Computed values

We ran HSE06 on r²SCAN geometries on a Zn atom (bonded to 4 O; 2.44 Å from the defect) at an O vacancy holding two H (charge 0; as two H on metals; the missing O was bonded to 4 Zn; nearest metals Zn at 1.9 Å, Zn at 1.9 Å, Zn at 2.3 Å, Zn at 2.4 Å and Zn at 3.1 Å) in a-In-Zn-O (cation ratio In:Zn = 1:5) (remark: such values missed their lab check; a learned potential made the glass) and found that its quadrupole coupling C_Q of ⁶⁷Zn is 27.1 MHz. When a Zn atom (bonded to 4 O at 1.87 to 2.27 Å) in a-Ga-Zn-O (cation ratio Ga:Zn = 1:5) (defect-free, quenched sample 7) is calculated with r2SCAN (remark: such values missed their lab check; a learned potential made the glass), the quadrupole coupling C_Q of ⁶⁷Zn is 39.1 MHz and the field-gradient asymmetry η is 0.62.